[r²SCAN] orthorhombic VTiSiGe (Cmm2): ΔH_f = -0.3 eV per atom